DFT results

Q: What does rSCAN give for Ba2 Ge1 Mg2 Si1 [Pmc2_1, #26]?
A: The volume is 28.4 Å³/atom.

Q: What does GGA-PBEsol give for Co2 Ga1 Ge1 [Fm-3m, #225]?
A: The formation energy is -0.23 eV/atom.

Q: What does rev-vdW-DF2 give for the Sc_Mg defect in AlB2-type magnesium diboride [P6/mmm, #191] (1 in 24) (remark: doubtful: it includes the strain energy of another functional's geometry)?
A: The substitution energy is -2.43 eV.

Q: What does r²SCAN give for the V_O[0] defect (site 3 of 4) in CdTiO3 (cadmium titanate) [Pmc2_1, #26] (40-atom cell)?
A: The mean outward shift of the defect site's first shell of neighbours is -0.181 Å and the largest shift of a host atom is 0.736 Å.

Task: estimate the SevenNet-0 (machine-learned potential) result for As1 Cu5 Pt6 [Immm, #71] (remark: without LO-TO splitting).
Answer: highest zone-center phonon frequency 215 cm-1

Task: estimate the r²SCAN result for Ru substituting for V in CV2 [P-3m1] (1 in 18).
Answer: substitution energy 1.00 eV

Task: estimate the GGA-PBEsol result for the (010) Al3 Ga1 P2 Sb2 surface [Cm, #8] (4.1 Å film).
Answer: theoretical band gap 1.60 eV

Q: What does HSEsol give for the (110) Ge2 Si3 surface [C2/c, #15] (9.3 Å film, hydrogen-capped)?
A: The electron affinity is 3.22 eV.

Task: estimate the HSE result for the V_S[0] defect (site 5 of 5) in a sheet of Pt3 S5 Te1 (27-atom cell).
Answer: theoretical widest gap near the Fermi level 0.751 eV and theoretical gap between filled and empty levels 0.751 eV

Task: estimate the WC result for the Au_Ag defect (next to 8 Ag and 4 Sn) in Ag5 Sn2 [P-1, #2] (1 in 20).
Answer: density of states within about 0.4 eV of the Fermi level 0.310 states/eV per atom

Q: What does GGA-PBEsol give for VPdS2 [P-6m2]?
A: The formation energy is -0.82 eV/atom.

Task: estimate the HSE result for the Cd_Pd defect in pyrite-type palladium pernitride [Pa-3, #205] (12.5% Cd).
Answer: theoretical widest gap near the Fermi level 0.201 eV and theoretical gap between filled and empty levels 0.000 eV

Q: What does r²SCAN give for the C_B defect in B6 Nb1 Sc2 [P6/mmm, #191] (16.7% C) (remark: doubtful: the average over energy may be far from the value at the Fermi level itself, and can even change the other way)?
A: The density of states within about 0.4 eV of the Fermi level is 0.128 states/eV per atom.

Q: What does GGA-PBEsol give for P substituting for Te (site 1 of 2) in In4BiTe3 [I4/mmm] (1 in 12)?
A: The density of states within about 0.4 eV of the Fermi level is 0.346 states/eV per atom.

Q: What does PET-OMat-S (machine-learned potential) give for the Na_Sb defect (site 2 of 2) in trigonal GST-147 (1 in 16) (remark: doubtful: it includes the strain energy of another functional's geometry)?
A: The substitution energy is -0.63 eV.

Task: estimate the HSE result for a (11-20) film of Pd1 Rh1 (about 10 Å thick, with Au for the outermost Pd).
Answer: theoretical band gap 0.00 eV

Task: estimate the GGA-PBEsol result for the Cu_Co defect in A15 V3Co (1 in 8).
Answer: density of states within about 0.4 eV of the Fermi level 1.104 states/eV per atom

Task: estimate the r²SCAN result for the Ge_C defect (site 1 of 6) in C3 Mo1 Si1 Ti1 [P3m1, #156] (1 in 18).
Answer: density of states within about 0.4 eV of the Fermi level 0.230 states/eV per atom

Q: What does r²SCAN give for the (10-10) surface of BaMnP2Se8 [P-3] (15.8 Å film)?
A: The mean distance to the nearest neighbour is 2.333 Å, the distance between the film's outermost nuclei is 15.80 Å and the shortest distance between two atoms is 2.134 Å.

Q: What does HSE give for the H_i[0] defect in Ga4 Ir2 Rh1 [I4/mmm, #139] (28-atom cell, from the pure elements) (remark: doubtful: it includes the strain energy of another functional's geometry)?
A: The formation energy is 0.53 eV.

Q: What does r²SCAN give for Mo substituting for Ir in IrGe4 [P3121] (1 in 6)?
A: The density of states within about 0.4 eV of the Fermi level is 0.306 states/eV per atom.

Q: What does HSE give for Al3 Cu1 Y2 [P6_3/mmc, #194]?
A: The density of states within about 0.4 eV of the Fermi level is 0.477 states/eV per atom.

Q: What does PET-OMat-S (machine-learned potential) give for Cr1 Mn1 Si1 V1 [F-43m, #216] (remark: without LO-TO splitting)?
A: The highest zone-center phonon frequency is 353 cm-1.

Task: estimate the r²SCAN result for the H_O defect (next to 2 V) in cubic hafnium pyrovanadate [Pa-3, #205] (1 in 28).
Answer: lattice constant a 8.902 Å, mean distance from the doped site to its 2 nearest neighbours 1.808 Å and change in volume per atom 1.001 %